When SnCdMg2S4 (R3m, rhombohedral) is calculated with DFT (LDA), the hole mass (harmonic mean over directions) is 0.617 m_e.

When PbMgS2 (P6_3mc, hexagonal) is calculated with r2SCAN+rVV10+SOC, the hole mass (harmonic mean over directions) is 0.886 m_e.